| Compound | Space group | Theory | Remark | Result |
|---|---|---|---|---|
| Fe-Al compound Fe8Al3 | R-3m | PBEsol | - | mass density 7.05 g/cm³; energy relative to the most stable decomposition products 18 meV/atom; N(E_F) 0.90 per eV per atom |
| Co23Rh24PdAs24 | Pm | r²SCAN | the magnetic order is undecided | magnetization M 0.26 μB/atom |